amorphous oxide with a metal composition of In:Ga:Zn = 10:1:1, In atom (bonded to 6 O; 3.62 Å from the defect) at interstitial H (charge +1; as a hydroxyl; nearest metals Zn at 2.2 Å, In at 2.6 Å, In at 2.7 Å, In at 2.8 Å and In at 2.9 Å)
functional: r2SCAN meta-GGA
remark: not checked against measurements; a learned potential made the glass; without the cell's charged background, about 0.2 eV higher per unit of positive charge; with the core hole its sign may differ
In 1s binding energy shift in the initial-state approximation, relative to the In mean in the pristine film: 0.05 eV
defect-induced initial-state shift in the In 1s binding energy of the same atom: 0.20 eV

Ru (0001), bare, reaction Hf(NMe2)4 → C8H23HfN4* + H* (by C-H scission; Hf(NMe2)4 = tetrakis(dimethylamido)hafnium) at a full inhibitor layer of 1,2,4-triazole (bound by triazole → C2H3N3*; 3.8 per nm²), in-plane cell area 1.57 nm²
functional: r²SCAN+rVV10
r‡(C–H) for the reacting atoms: 1.59 Å
r‡(H–Ru) for the reacting atoms: 1.81 Å
r‡(C–Ru) for the reacting atoms: 2.61 Å

amorphous oxide with a metal composition of In:Ga:Zn = 4:2:3, O atom (neighbours Zn at 1.91 Å (which has 4 O), In at 2.11 Å (5 O), In at 2.14 Å (6 O), Zn at 2.26 Å (5 O)), melt-quench model no. 5, without defects
functional: r2SCAN meta-GGA
remark: not checked against measurements; a learned potential made the glass
O 1s binding energy shift in the initial-state approximation, relative to the O mean in the pristine film: -0.08 eV

bare a-InGaZnO4 surface, F atom (bonded to C; one of 2 alike) of intact adsorbed CF2, coverage = 0.86/nm2
functional: r²SCAN ΔSCF on r²SCAN+rVV10 geometries
remark: its lab check passed, but had no case like this; one small patch, and a learned potential made the glass; at best metastable, as a reacted form is lower; a bond of the surface opens
fluorine 1s ionisation energy referred to the adsorbate-free surface's vacuum level after calibration against a single measured line: 691.31 eV

amorphous SiO2 with an OH coverage of 4.1 nm⁻², etch step (*O)2SiF(OH) + H2O(g) → (*O)SiF(OH)2 + *OH (H2O breaking the Si-O back bond), initial bond lengths at one Si site: Si–F 1.59 Å, Si–O 1.59, 1.61, 1.63 Å, cell area 1.45 nm²
functional: transition-state theory on ωB97M-V//r²SCAN+rVV10
remark: r2SCAN+rVV10 missed its lab check on barriers; one patch of a glass that a learned potential made; one site of one small amorphous model; the reference surface relaxed to a lower form; the surface is metastable, as it has a lower form
log10 of the gas-surface reaction rate per open site in s⁻¹ at 1 Torr and 250 °C, gas phase as the initial state: -5.2
log10 of the gas-surface reaction rate per open site in s⁻¹ at 1 Torr and 600 °C, gas phase as the initial state: -2.3
log10 k (k in s⁻¹) at 25 °C, starting from the adsorbed state: -12.1
log10 k (k in s⁻¹) at 250 °C, starting from the adsorbed state: -1.8
log10 k (k in s⁻¹) at 600 °C, starting from the adsorbed state: 3.7

amorphous ternary oxide containing indium and zinc in a mole ratio of 1 to 1, In atom (with a share of the trapped electrons; neighbours O at 2.10, 2.27 and 2.35 Å; H at 2.28 Å; nearest metal In at 2.92 Å; 1.86 Å from the defect) at an O vacancy holding one H (charge -1; as H on metal; the missing O was bonded to 4 In; nearest metals In at 1.9 Å, In at 2.1 Å, In at 2.3 Å, In at 2.6 Å and Zn at 3.1 Å)
functional: r2SCAN meta-GGA
remark: such values missed their lab check, which had only other elements; a learned potential made the glass; it may ionize in a larger cell; metals trap two of the electrons, and in HSE06 such forms are almost never as stable as charge +1
¹¹⁵In quadrupole coupling C_Q (eQV_zz/h): -354 MHz
EFG asymmetry parameter η: 0.85

gas-phase reaction WI3 → WI2 + I
functional: r²SCAN-D4//PBE0-D3(BJ)
BDE at 298 K: 295.1 kJ mol⁻¹

hydroxylated monoclinic HfO2(-111), with 2.3 terminal OH and 2.3 bridging OH per nm², after replacing 0.8 OH per nm² by Br, reaction OH(surface) + HBr(g) → Br(surface) + H2O(g), 1.31 nm² cell
functional: r²SCAN+rVV10
remark: not checked against measurements
mean differential reaction energy over the range from zero to this coverage: -0.67 eV

A-type lanthanum oxide, Zn on the La site (Zn_La), spin magnetic moments of 1 and 0 μB in charge states -2 and -3, respectively
functional: r2SCAN meta-GGA
remark: one charge is never the lowest (negative U); the host also self-traps holes; such values missed their lab check
luminescence band width at 0 K for capture of a hole by the defect with charge -3: 0.46 eV

the gas-phase dissociative electron attachment e⁻ + SOF3 → SF3 + O⁻
functional: ωB97M-V//ωB97X-D3(BJ)
remark: not checked against measurements
thermochemical reaction threshold ΔE(0 K): 2.50 eV

perovskite PbTiO3, (001) film at 0% biaxial strain, space group Amm2, pseudocubic axes a ≤ b, single domain at 0 K and fixed strain
functional: DFT (PBEsol)
remark: the same calculation in r2SCAN+rVV10 missed its lab check; functionals disagree over twofold along one direction; the cell is polar, so this may be a frozen ferroelectric's response
smallest eigenvalue of the static dielectric tensor: 34.6
intermediate principal static dielectric constant: 331
largest eigenvalue of the static dielectric tensor: 500

gaseous Ta(NtBu)Br, name: bromo(tert-butylimido)tantalum
functional: ωB97M-V//ωB97X-D3(BJ)
remark: a ground state's spin is unsure; spin-contaminated
Ta 6s AO contribution to the ionized MO (vertical ionization): 45 %
Ta 5d AO contribution to the ionized MO (vertical ionization): 44 %
fraction of the vertically ionized orbital outside the occupied free-atom shells: 5 %
root-mean-square (RMS) radius of the orbital from which the electron is removed in vertical ionization: 1.7 Å

PH3 adsorbate on the silicon-terminated (112) face of tetragonal-phase MoSi2
functional: detailed balance with unit sticking on r²SCAN+rVV10//rev-vdW-DF2
remark: the same calculation in rev-vdW-DF2 missed its lab check on binding energies
log10 k_des (s⁻¹) at 200 °C: 8.1
log10 k_des (s⁻¹) at 300 °C: 9.3
log10 k_des (s⁻¹) at 400 °C: 10.1

polar orthorhombic (Pca21) HfO2 with Sn on 6.25% of the cation sites, (001) film at +2% biaxial strain, one quasi-random Hf30Sn2O64 cell
functional: r²SCAN+rVV10
remark: not checked against measurements
theoretical VBM–CBM gap (counting any defect levels): 4.44 eV

crystalline germanium (Fd-3m) with 6.8×10²⁰ cm⁻³ of antimony impurities occupying 1.56% of the lattice sites, periodic charge-neutral doping, pristine r2SCAN lattice constants, SOC not included, using the L-valley conduction band edge
functional: LAK on r²SCAN geometries
remark: not checked against measurements
n/ND: 1

the reaction HBr* → Br* + H* on Mo(110) precovered with 6.2 Br per nm², 1.12 nm² cell
functional: r²SCAN+rVV10//rev-vdW-DF2
remark: the same calculation in rev-vdW-DF2 missed its lab check on clean surfaces' barriers; any barrier to entering the layer is left out; the saddle is mainly another motion than the bond's breaking
Ea,app (from the gas-phase reactant): -0.45 eV